{"formula": "wurtzite gallium nitride", "sg": "P6_3mc", "case": "defect pair of a Mn-for-Ga substitution and a Sc-for-Ga substitution (MnGa–ScGa), charge +2, spin 1, about Cs symmetry, nucleus: Ga with 4 N at 1.92 to 2.04 Å, 3.21 Å from the atom with the most spin, mean of 2 alike", "xc": "DFT-HSE06", "remark": "the isotropic part lacks core polarization", "smallest-magnitude principal value of the ⁶⁹Ga hyperfine tensor [MHz]": 23.8, "intermediate-magnitude principal value of the ⁶⁹Ga hyperfine tensor [MHz]": 24.0, "principal value of A(⁶⁹Ga) with the greatest magnitude [MHz]": 29.2}
{"formula": "ZB gallium arsenide", "case": "W at an interstitial site (W_i), charge +1, spin 1/2, about C3v symmetry, nucleus: Ga with 4 As at 2.44 to 2.46 Å, 4.73 Å from the atom with the most spin, mean of 3 alike", "xc": "DFT-HSE06", "remark": "the isotropic part lacks core polarization", "smallest-magnitude principal value of the ⁶⁹Ga hyperfine tensor [MHz]": 18.4, "intermediate-magnitude principal value of the ⁶⁹Ga hyperfine tensor [MHz]": 18.5, "principal value of A(⁶⁹Ga) with the greatest magnitude [MHz]": 22.8}
{"formula": "4H-silicon carbide", "case": "defect pair of a B-for-Si substitution and a Ga-for-Si substitution (BSi–GaSi), 4H polytype, charge -1, spin 1/2, on the hexagonal site of Si and the hexagonal site of Si, about C1 symmetry, nucleus: Ga with 4 C at 1.98 to 2.15 Å, part of the defect, 2.15 Å from the atom with the most spin", "xc": "DFT-HSE06", "remark": "the isotropic part lacks core polarization", "smallest-magnitude principal value of the ⁶⁹Ga hyperfine tensor [MHz]": -46.1, "intermediate-magnitude principal value of the ⁶⁹Ga hyperfine tensor [MHz]": -170, "principal value of A(⁶⁹Ga) with the greatest magnitude [MHz]": -170}
{"formula": "beta-gallium oxide", "case": "defect pair of an Al-for-Ga substitution and a Fe-for-Ga substitution (AlGa–FeGa), charge +1, spin 2, on the Ga site with 6 O at a mean 2.00 Å and the Ga site with 6 O at a mean 2.00 Å, about C1 symmetry, nucleus: Ga with 4 O at 1.82 to 1.90 Å, 3.29 Å from the atom with the most spin", "xc": "DFT-HSE06", "remark": "the ground state is unsure; the isotropic part lacks core polarization", "smallest-magnitude principal value of the ⁶⁹Ga hyperfine tensor [MHz]": 6.89, "intermediate-magnitude principal value of the ⁶⁹Ga hyperfine tensor [MHz]": 7.09, "principal value of A(⁶⁹Ga) with the greatest magnitude [MHz]": 9.48}
{"formula": "wurtzite aluminum nitride", "sg": "P6_3mc", "case": "defect pair of a Ga-for-Al substitution and a Li-for-Al substitution (GaAl–LiAl), charge +1, spin 3/2, about Cs symmetry, nucleus: Ga with 4 N at 1.92 to 1.96 Å, part of the defect, 3.8 Å from the atom with the most spin", "xc": "DFT-HSE06", "remark": "the isotropic part lacks core polarization", "smallest-magnitude principal value of the ⁶⁹Ga hyperfine tensor [MHz]": -29.3, "intermediate-magnitude principal value of the ⁶⁹Ga hyperfine tensor [MHz]": -33.7, "principal value of A(⁶⁹Ga) with the greatest magnitude [MHz]": -34.0}